Computed values

amorphous InZnO_x (In/Zn = 5/1), In atom (bonded to 5 O; 3.76 Å from the defect) at interstitial H (charge -1; as a hydroxyl; nearest metals Zn at 2.5 Å, In at 2.6 Å, In at 2.6 Å, In at 2.7 Å and In at 3.1 Å) / LAK on r²SCAN geometries (remark: such values missed their lab check, which had only other elements; a learned potential made the glass; it may ionize in a larger cell; metals trap two of the electrons, and in HSE06 such forms are almost never as stable as charge +1; includes a lasting rearrangement of the glass) / indium-115 quadrupolar coupling C_Q: 217 MHz
amorphous InGaZnO₄ with a low mass density of 4.75 g cm⁻³, In atom (with a share of the trapped electrons; neighbours O at 2.16, 2.23, 2.25, 2.41 and 2.43 Å; nearest metal Zn at 2.91 Å; 1.75 Å from the defect) at an O vacancy holding one H (charge -1; as H on metal; the missing O was bonded to 3 In; nearest metals In at 1.7 Å, In at 1.7 Å, In at 2.2 Å, Zn at 3.1 Å and Zn at 3.3 Å) / HSE06 on r²SCAN geometries (remark: such values missed their lab check, which had only other elements; a learned potential made the glass; it may ionize in a larger cell; metals trap two of the electrons, and in HSE06 such forms are almost never as stable as charge +1) / indium-115 quadrupolar coupling C_Q: 196 MHz / electric-field-gradient (EFG) asymmetry η: 0.51
amorphous InGaO_x (In/Ga = 2/1), In atom (bonded to 5 O at 2.06 to 2.22 Å), defect-free, quenched sample 5 / r²SCAN with semicore states (remark: such values missed their lab check, which had only other elements; a learned potential made the glass) / indium-115 quadrupolar coupling C_Q: 173 MHz
amorphous In-Ga-Zn oxide (In:Ga:Zn = 10:1:1), In atom (with a share of the trapped electrons; neighbours O at 2.08, 2.17 and 2.19 Å; nearest metal In at 2.93 Å; 2.66 Å from the defect) at interstitial H (charge -1; as a hydroxyl; nearest metals In at 2.6 Å, In at 2.6 Å, In at 2.7 Å, In at 2.8 Å and In at 3.1 Å) / LAK on r²SCAN geometries (remark: such values missed their lab check, which had only other elements; a learned potential made the glass; it may ionize in a larger cell; metals trap two of the electrons, and in HSE06 such forms are almost never as stable as charge +1) / indium-115 quadrupolar coupling C_Q: -375 MHz / electric-field-gradient (EFG) asymmetry η: 0.15
amorphous InGaO_x (In/Ga = 3/1), In atom (bonded to 5 O at 2.06 to 2.32 Å), defect-free, quenched sample 6 / LAK on r²SCAN geometries (remark: such values missed their lab check, which had only other elements; a learned potential made the glass) / indium-115 quadrupolar coupling C_Q: 132 MHz
glassy In₂O₃, In atom (neighbours O at 2.02, 2.06, 2.06, 2.15 and 2.47 Å; nearest metal In at 3.31 Å; 3.27 Å from the defect) at interstitial H (charge +1; as a hydroxyl; nearest metals In at 2.6 Å, In at 2.7 Å, In at 3.1 Å, In at 3.3 Å and In at 3.4 Å) / r²SCAN (remark: such values missed their lab check, which had only other elements; a learned potential made the glass; includes a lasting rearrangement of the glass) / indium-115 quadrupolar coupling C_Q: 246 MHz / electric-field-gradient (EFG) asymmetry η: 0.82
amorphous InZnO_x (In/Zn = 2/1), In atom (bonded to 6 O; 3.80 Å from the defect) at interstitial H (charge -1; as H on metal; nearest metals Zn at 1.6 Å, Zn at 2.2 Å, Zn at 2.7 Å, In at 2.8 Å and Zn at 3.0 Å) / r²SCAN (remark: such values missed their lab check, which had only other elements; a learned potential made the glass; usually not the lowest form at this charge; includes a lasting rearrangement of the glass) / indium-115 quadrupolar coupling C_Q: 135 MHz / electric-field-gradient (EFG) asymmetry η: 0.75
amorphous In-Ga-Zn-O (In:Ga:Zn = 3:1:1), In atom (bonded to 6 O; to 5 O without the defect; 3.07 Å from the defect) at an O vacancy holding one H (charge +1; as H on metal; the missing O was bonded to 4 In; nearest metals In at 2.1 Å, In at 2.3 Å, In at 2.3 Å, In at 2.5 Å and In at 3.1 Å) / r²SCAN (remark: such values missed their lab check, which had only other elements; a learned potential made the glass) / indium-115 quadrupolar coupling C_Q: 213 MHz / electric-field-gradient (EFG) asymmetry η: 0.76
amorphous In-Ga-Zn oxide (In:Ga:Zn = 3:2:1), In atom (bonded to 6 O; 3.73 Å from the defect) at an O vacancy (charge +2; the missing O was bonded to 1 In and 2 Ga; nearest metals In at 2.2 Å, Ga at 2.4 Å, Ga at 3.2 Å, In at 3.7 Å and Ga at 3.8 Å) / r²SCAN (remark: such values missed their lab check, which had only other elements; a learned potential made the glass) / indium-115 quadrupolar coupling C_Q: 204 MHz / electric-field-gradient (EFG) asymmetry η: 0.89
amorphous In-Ga-Zn oxide (In:Ga:Zn = 2:1:1), In atom (bonded to 5 O; to 6 O without the defect; 2.62 Å from the defect) at an O vacancy (charge 0; the missing O was bonded to 1 In and 2 Ga; nearest metals Ga at 1.1 Å, Ga at 1.7 Å, In at 2.6 Å, In at 3.0 Å and Zn at 3.3 Å) / HSE06 on r²SCAN geometries (remark: such values missed their lab check, which had only other elements; a learned potential made the glass) / indium-115 quadrupolar coupling C_Q: -295 MHz
amorphous In-Ga-Zn oxide (In:Ga:Zn = 4:1:1), In atom (bonded to 5 O; 3.71 Å from the defect) at interstitial H (charge -1; as H on metal; nearest metals Zn at 1.7 Å, In at 1.9 Å, In at 3.1 Å, Zn at 3.2 Å and In at 3.2 Å) / LAK on r²SCAN geometries (remark: such values missed their lab check, which had only other elements; a learned potential made the glass; usually not the lowest form at this charge) / indium-115 quadrupolar coupling C_Q: -229 MHz
amorphous In-Ga-Zn-O (In:Ga:Zn = 2:1:2), In atom (bonded to 4 O and 1 H; to 4 O without the defect; 2.07 Å from the defect) at interstitial H (charge -1; as H on metal; nearest metals Zn at 1.6 Å, In at 2.1 Å, In at 2.6 Å, In at 3.0 Å and In at 3.4 Å) / LAK on r²SCAN geometries (remark: such values missed their lab check, which had only other elements; a learned potential made the glass; usually not the lowest form at this charge; the sign means little, as η is near 1) / indium-115 quadrupolar coupling C_Q: 175 MHz
amorphous In-Ga-Zn-O (In:Ga:Zn = 3:1:2), In atom (bonded to 5 O; 3.99 Å from the defect) at interstitial H (charge +1; as a hydroxyl; nearest metals Zn at 2.3 Å, Zn at 2.5 Å, Zn at 2.8 Å, Ga at 3.1 Å and Zn at 3.1 Å) / r²SCAN (remark: such values missed their lab check, which had only other elements; a learned potential made the glass) / indium-115 quadrupolar coupling C_Q: -158 MHz / electric-field-gradient (EFG) asymmetry η: 0.62
amorphous In-Ga-Zn-O (In:Ga:Zn = 2:1:3), In atom (bonded to 5 O and 1 H; to 6 O without the defect; 2.25 Å from the defect) at an O vacancy holding one H (charge +1; as H on metal; the missing O was bonded to 2 In and 2 Zn; nearest metals Zn at 2.0 Å, In at 2.3 Å, In at 2.3 Å, Zn at 3.0 Å and Zn at 3.1 Å) / r²SCAN (remark: such values missed their lab check, which had only other elements; a learned potential made the glass) / indium-115 quadrupolar coupling C_Q: 261 MHz / electric-field-gradient (EFG) asymmetry η: 0.79
amorphous In-Ga-Zn-O (In:Ga:Zn = 2:3:1), In atom (bonded to 5 O at 2.05 to 2.41 Å), defect-free, quenched sample 5 / LAK on r²SCAN geometries (remark: such values missed their lab check, which had only other elements; a learned potential made the glass) / indium-115 quadrupolar coupling C_Q: -206 MHz
amorphous In-Ga-Zn oxide (In:Ga:Zn = 1:3:6), In atom (bonded to 5 O; 3.99 Å from the defect) at an O vacancy (charge 0; the missing O was bonded to 1 In, 1 Ga and 2 Zn; nearest metals In at 1.6 Å, Ga at 1.9 Å, Zn at 2.1 Å, Zn at 2.1 Å and Zn at 3.5 Å) / LAK on r²SCAN geometries (remark: such values missed their lab check, which had only other elements; a learned potential made the glass) / indium-115 quadrupolar coupling C_Q: 160 MHz
amorphous InGaO_x (In/Ga = 1/1), In atom (bonded to 6 O and 1 H; to 6 O without the defect; 2.02 Å from the defect) at an O vacancy with one H 3.2 Å away (charge -1; as H on metal; the missing O was bonded to 1 In and 2 Ga; the metals nearest to the vacant site are In at 1.7 Å, Ga at 1.7 Å, Ga at 2.2 Å, Ga at 2.6 Å and Ga at 3.5 Å) / HSE06 on r²SCAN geometries (remark: such values missed their lab check, which had only other elements; a learned potential made the glass; metals trap two of the electrons, and in HSE06 such forms are almost never as stable as charge +1; includes a lasting rearrangement of the glass) / indium-115 quadrupolar coupling C_Q: -97 MHz
amorphous InZnO_x (In/Zn = 1/2), In atom (bonded to 5 O; 2.88 Å from the defect) at interstitial H (charge -1; as a hydroxyl; nearest metals Zn at 2.5 Å, Zn at 2.5 Å, In at 2.7 Å, In at 2.9 Å and Zn at 3.0 Å) / r²SCAN (remark: such values missed their lab check, which had only other elements; a learned potential made the glass; it may ionize in a larger cell; metals trap two of the electrons, and in HSE06 such forms are almost never as stable as charge +1; includes a lasting rearrangement of the glass) / indium-115 quadrupolar coupling C_Q: 111 MHz / electric-field-gradient (EFG) asymmetry η: 0.63
amorphous InZnO_x (In/Zn = 1/1), In atom (bonded to 5 O; to 6 O without the defect; 2.46 Å from the defect) at an O vacancy with one H 4.6 Å away (charge -1; as H on metal; the missing O was bonded to 3 In and 1 Zn; the metals nearest to the vacant site are In at 1.7 Å, In at 2.3 Å, In at 2.5 Å, In at 2.5 Å and Zn at 3.5 Å) / r²SCAN (remark: such values missed their lab check, which had only other elements; a learned potential made the glass; it may ionize in a larger cell; metals trap two of the electrons, and in HSE06 such forms are almost never as stable as charge +1) / indium-115 quadrupolar coupling C_Q: -163 MHz / electric-field-gradient (EFG) asymmetry η: 0.54